Computed values

compound & symmetry & theory & result \\
\hline
ScHfIrCu & F-43m & r2SCAN & elastic modulus c11 208 GPa; elastic modulus c12 133 GPa; elastic modulus c44 69.8 GPa \\
monoclinic indium titanium sulfide In2Ti3S8 & C2/m & r2SCAN & magnetic moment 0.00 μB/atom \\